r2SCAN meta-GGA predicts that monoclinic C12TeF10 (No. 4) has a magnetic moment of 0.00 Bohr magnetons per atom.
r²SCAN+rVV10 gives hexagonal ScPdGe (No. 189) an incompressibility of 136 GPa.
r2SCAN meta-GGA gives the (22-1) surface of monoclinic Cs(NO3)2 (No. 15) a surface energy γ of 0.10 J/m².
r2SCAN meta-GGA gives hexagonal Mn2Co3Si (No. 194) an E_f of -0.27 eV per atom.